Computed values

With r²SCAN+rVV10, we obtain for Ag<sub>2</sub>In (Fd-3m) a mean atomic volume of 20 Å³/atom.

With r²SCAN+rVV10, we obtain for ZrNiGe<sub>2</sub> (P4/nmm) a ΔE<sub>f</sub> of -0.6 eV/atom.

With DFT-LDA, we obtain for Sn<sub>2</sub>PbSi (I-42d) (remark: doubtful: it includes the strain energy of another functional's geometry) a ΔE<sub>f</sub> of 0.2 eV/atom.

Calculations on AlVO<sub>4</sub> (F-43m) with r²SCAN-L (remark: doubtful) yield a hole conductivity effective mass (directional harmonic mean) of 1.882 m₀.

Calculations on SrAgO<sub>2</sub> (P4/mmm) ([001] axis strained uniaxially by +0.8%) with HSE06 hybrid DFT yield a density of electronic states g(E) within roughly 0.2 eV on either side of the Fermi level of 0.125 states/eV per atom, a strain energy per atom of 0.377 meV/atom and a uniaxial stress (+ tensile, − compressive) of 1.076 GPa.

Calculations on Ta2MoIr (Fm-3m) with rVV10 (remark: without LO-TO splitting) yield a highest-frequency Γ mode without LO–TO splitting of 224 cm-1.

With PET-OMat-S (machine-learned potential), we obtain for ZrPd<sub>6</sub>In (P4/mmm) (remark: without LO-TO splitting) a highest-frequency Γ mode without LO–TO splitting of 192 cm-1.

Calculations on Ag<sub>2</sub>GaBO<sub>4</sub> (I-4) (+1.5% (001) biaxial strain) with r2SCAN meta-GGA yield a strain energy per atom of 1.792 meV/atom and an average in-plane stress (tensile positive) of 1.657 GPa.

With DFT (PBEsol), we obtain for Sr2OIBr (No. 46) (-1.5% isotropic strain within the (100) plane) a strain energy per atom of 2.376 meV/atom and an average in-plane stress (tensile positive) of -0.925 GPa.

With r2SCAN meta-GGA, we obtain for Ta3W2Mo (P4/mmm) a ρ<sub>ph</sub>(300 K) in the ab plane of 6.562 μΩ-cm, a ρ<sub>ph</sub>(300 K) along c of 8.095 μΩ-cm, an electron-phonon coupling constant λ of 0.424 and a 300 K electron mean free path of 11.22 nm.

With DFT (PBEsol), we obtain for Rb<sub>2</sub>TeS<sub>2</sub> (Cmc2<sub>1</sub>) (+3% (001) biaxial strain) a wavenumber of the lowest-lying optical phonon at the Brillouin zone centre (negative if imaginary) of 39.86 cm-1.

With r2SCAN meta-GGA, we obtain for Ti<sub>4</sub>N (Cmmm) a ΔE<sub>f</sub> of -0.9 eV/atom.